Simulation summary

PBE predicts that the gallium aluminum indium phosphide Ga<sub>2</sub>AlInP<sub>4</sub> (P222) (3/3 superlattice) has a density ρ of 3.797 g/cc, a mean nearest-neighbor separation of 2.410 angstrom, a lattice parameter a of 5.611 angstrom, a b lattice parameter of 5.630 angstrom, a cell parameter along the c axis of 16.82 angstrom and an avg. distance from Al to its 4 NNs of 2.391 angstrom.

optB88-vdW gives AlGaCO (R3m) (1/1 superlattice) (remark: doubtful: it includes the strain energy of another functional's geometry) an E<sub>form</sub> of -1.01 eV per atom.

PBE predicts that Zr2Mo (Fmmm) has a near-Fermi-level density of states (DOS, window half-width ≈ 0.4 eV) of 1.271 states/eV per atom.

PBE predicts that ScVGe2 (Pmn21) has an atomic volume of 16.8 A^3/atom.

rev-vdW-DF2 predicts that a two-dimensional structure of carbon (C) (parallel bilayer, C-on-C stacking) has a lattice parameter a of 2.468 angstrom, a mean nearest-neighbor separation of 1.425 angstrom, a thickness t measured between outermost atomic centres of 3.500 angstrom and a center-to-center interlayer distance of 3.500 angstrom.

GFN1-xTB (tight binding) predicts that CuAu-ordered Ga<sub>2</sub>PAs has an atomic volume of 23.2 A^3/atom.

r2SCAN predicts that In3GaAl2Sb6 (P-4m2) (remark: doubtful: it includes the strain energy of another functional's geometry) has an E<sub>form</sub> of -0.23 eV per atom.

PBE+D3(BJ) gives HfZrS<sub>2</sub>Te<sub>2</sub> (Pm) a near-Fermi-level density of states (DOS, window half-width ≈ 0.4 eV) of 0.195 states/eV per atom.